compound & symmetry & system & functional & remark & result \\
\hline
cleavage of the SiH$_{2}$–CF$_{3}$ bond in gas-phase SiH$_{2}$(CF$_{3}$) & - & - & ωB97M-V//ωB97X-D3(BJ) & not checked against measurements & BDE at 0 K 2.56 eV \\
surface step MoHF$_{5}$* + H* → MoF$_{5}$* + H$_{2}$* on the (110) face of molybdenum & - & - & r2SCAN+rVV10//rev-vdW-DF2 & this method puts whole depositions too far uphill & energy change of the surface reaction, each species adsorbed on its own 0.27 eV \\
gaseous CuCl(thf)⁺ & - & doublet, cation of: chloro(tetrahydrofuran)copper & ωB97X-D3(BJ) & - & distance between the copper and chlorine atoms 2.028 Å; distance between the copper and oxygen atoms 1.856 Å; θ(Cl–Cu–O) 178 deg \\
non-crystalline Ta$_{3}$N$_{5}$ & - & reaction Ta-N + HF → Ta-F + H-N of one molecule with one Ta-N bond, at one 2.11 Å bond picked for a low transition state, with the attacked Ta bonded to 7 N, and the leaving N to 3 Ta at angles of 91° and 138° to the bond & rev-vdW-DF2 on r2SCAN+rVV10 geometries & the same calculation in r2SCAN+rVV10 missed its lab check on reaction energies; a learned potential made the glass; other bonds change too; the search is unsure in glasses with a metal; the molecule splits at another bond first; the attacked bond doesn't fully break & net reaction energy E$_{rxn}$ (reference: molecule in vacuum and empty glass matrix, negative values favorable) -0.62 eV \\
monoclinic HfO$_{2}$ & - & F$_{O}$–Vac$_{O}$ complex, on the O site with 4 Hf neighbours at a mean 2.20 Å and the O site with 3 Hf neighbours at a mean 2.08 Å, net spin 1 μB at charge 0 and 0 μB at charge -1 & HISS & - & ΔQ in the one-dimensional configuration coordinate diagram (0/-1) 2.21 amu^½ Å; maximum atomic displacement between charge states 0 and -1 0.09 Å \\
intermediate in the aqueous oxidation of the Si-Si bond of Si(SiH3)2(OH)-SiH3 (a cluster model of silicon) by H2O2 with F⁻ & - & 3 further explicit waters, etchant at 1 mol/L, its parts already together, multistep oxidation; at this point: with the bond whole & ωB97M-V/SMD//B3LYP-D4 & - & Wiberg bond index of the Si–Si bond to the leaving group 0.92; q$_{IAO}$(central Si) 0.45 e; leaving-silicon IAO charge 0.51 e \\
gas-phase ion-pair process e⁻ + ScCl$_{2}$(NCO) → ScCl$_{2}$⁺ + NCO⁻ + e⁻ & - & - & r2SCAN-D4//ωB97X-D3(BJ) & not checked against measurements & thermodynamic threshold (T = 0 K) 8.82 eV \\
Ca-doped anatase TiO$_{2}$ with 1 Ca on the Ti sublattice and 2 H at interstitial sites per 16 f.u. & - & lowest arrangement found, stress-free, space group C2 & r2SCAN+rVV10 & not checked against measurements & smallest unit-cell parameter 3.790 Å; length of the second-longest cell vector 3.790 Å; largest lattice constant 9.780 Å; cell volume per formula unit 35.12 Å³; maximum atomic displacement from ideal positions 0.62 Å \\
a-SiO$_{2}$ (4.1 OH/nm²) & - & band of the N-C stretch of CH3 bonded to N (mixed with the C-C stretch of CH3 bonded to C; 2 modes per cell) at the reacting site after the step O-H* + O-Hf(NEtMe)3* → (O)2Hf(NEtMe)2* + HNEtMe (earlier: Hf(NEtMe)4 binds at O-H and loses NEtMe as HNEtMe), 1.5 nm² cell & r2SCAN+rVV10 & one small patch, and a learned potential made the glass; the product may have lower forms & average length of the bonds undergoing the stretching vibration 1.456 Å; Cartesian IFC between the bonded atoms in the bond direction 19.5 eV/Å²; relative contribution of the named vibration to the band 24 % \\
an isolated pair of neutral Ni and Ag atoms & - & lowest electronic state found, relative to the separate atoms & scalar-relativistic PBE0 & not checked against measurements & interaction energy at a separation of 2.2 Å -1.466 eV \\
HfO$_{2}$ (polar orthorhombic Pca2₁) doped with Gd on 6.25% of the cation sublattice and charge-balanced by vacancies on 1.56% of O sites & - & (111) film at +3% biaxial strain, one quasi-random Hf30Gd2O63 cell, single domain, axis 1 the long one and 3 along the polarization as counted from fluorite & r2SCAN & not checked against measurements & stiffness tensor element c$_{44}$ 75 GPa; stiffness tensor element c$_{55}$ -4 GPa; stiffness tensor element c$_{66}$ 75 GPa \\
gas-phase dissociation i-C3F7⁺ → CF3CF⁺ + CF3 & - & parent molecule: heptafluoroisopropyl radical & ωB97M-V//ωB97X-D3(BJ) & not checked against measurements & ΔE of dissociation at 0 K 4.18 eV \\
Co (0001), bare & - & MoO2Cl2 adsorbed on a full inhibitor layer of 3-hexyne (bound by hexyne → C6H9* + ½ H2; 3.4 per nm²), less one molecule per cell,, 1.47 nm² cell, gas at 10 Pa & transition-state theory on r2SCAN+rVV10 & not checked against measurements; the reference layer relaxed to a lower form; with estimated vibrations & log10 of the equilibrium site occupancy (fraction of sites) by the intact molecule at 400 °C, neglecting reactions 0.0 \\
SiMe3(NEt2) adsorbed on 4H-SiC(0001), with one OH on each top Si atom & - & coverage 1.02 per nm², intact & r2SCAN+rVV10 & an idealized termination & shortest nonbonded C···H distance between adsorbate C and surface H 2.54 Å \\
CNTi$_{2}$ & I4$_{1}$/amd & titanium diffusion via vacancies, an ordered alloy, self-diffusion & r2SCAN & not checked against measurements; activation energies built on it missed their lab check & migration barrier in all three dimensions 4.57 eV \\
fcc Cu symmetric tilt Σ5 (210)/[001] GB with Zr solute & - & substituting for Cu 1.7 Å from the boundary plane, one solute atom per 0.86 nm² & r2SCAN & this method missed its lab check & segregation energy relative to a substitutional site in bulk Cu (negative = favorable segregation) -1.11 eV \\
elementary step SiBr$_{2}$I$_{2}$* → SiBrI$_{2}$* + Br* on the Si-terminated (210) surface of TiSi (cell with b < c < a) & - & - & RPBE//rev-vdW-DF2 & an adsorbate has partly split; an earlier saddle may be higher; it probably has a faster way to split; the saddle is mainly another motion than the bond's breaking & transition-state energy relative to the adsorbed reactant 0.07 eV \\
amorphous phase of InGaZnO$_{4}$ (3 K/ps quench) & - & O atom (bonded to 2 Ga and 1 Zn; 3.16 Å from the defect) at an O vacancy (charge +2; the missing O was bonded to 1 In, 2 Ga and 1 Zn; nearest metals In at 2.2 Å, Zn at 2.4 Å, Ga at 2.5 Å, Ga at 2.8 Å and In at 3.1 Å) & LAK on r2SCAN geometries & such values missed their lab check; a learned potential made the glass & nuclear quadrupole coupling constant C_Q of ¹⁷O 4.52 MHz \\
the gas-phase dissociative electron attachment e⁻ + AlH2(tBu) → AlH(tBu)⁻ + H & - & - & CCSD(T)//ωB97X-D3(BJ) & not checked against measurements & thermodynamic threshold (T = 0 K) 2.37 eV \\
Zn-doped Al$_{0.75}$Sc$_{0.25}$N in the planar-constrained layered hexagonal phase (12.5% cation substitution, compensating vacancies at 4.17% of N sites) & - & stress-free, one quasi-random Al30Sc12Zn6N46 cell & r2SCAN+rVV10 & - & cell volume per cation 21.72 Å³; ratio of lattice constants c/a 1.254 \\
SiHCH3(ads) → SiCH3(ads) + H(ads) on Si-terminated Mo3Si(110) & - & - & harmonic transition-state theory on optB88-vdW//rev-vdW-DF2 & the same calculation in rev-vdW-DF2 missed its lab check on barriers & log10(k$_{f}$/s⁻¹) at 200 °C 10.1; log10(k$_{f}$/s⁻¹) at 300 °C 10.8; log10(k$_{f}$/s⁻¹) at 400 °C 11.2 \\
an adlayer of SiH on Ir(211) & - & 1.09 nm² cell & RPBE//rev-vdW-DF2 & at best metastable in rev-vdW-DF2 & E$_{f}$ per adsorbate at 14.6 nm⁻² (average, referenced to SiH$_{4}$(g) and H$_{2}$(g)) -0.90 eV \\
amorphous ternary oxide containing indium and gallium in a mole ratio of 1 to 1 & - & Ga atom (bonded to 4 O and 1 H; to 4 O without the defect; 2.05 Å from the defect) at interstitial H (charge -1; as H on metal; nearest metals In at 1.8 Å, Ga at 2.1 Å, In at 2.3 Å, Ga at 3.3 Å and In at 3.4 Å) & r2SCAN & not checked against measurements; a learned potential made the glass; usually not the lowest form at this charge; without the cell's charged background, about 0.2 eV higher per unit of positive charge; with the core hole its sign may differ & initial-state Ga 1s core-level binding energy shift relative to the Ga average in the defect-free film 0.10 eV; initial-state Ga 1s core-level binding energy shift relative to the same atom in the defect-free structure -0.20 eV \\
free-standing θ-Al$_{2}$O$_{3}$(001) slab (C2/m) with 6 cation layers & - & indexed on a 11.8 × 2.9 × 5.6 Å cell, 2×1 cell, with 1 H2O taken up on each face per 34 Å² cell & r2SCAN+rVV10 & the same calculation in HSE06 missed its lab check; sensitive to the arrangement of H; the k-mesh can miss a band edge & E$_{vac}$ − E$_{VBM}$(bulk) averaged over both surfaces 7.00 eV \\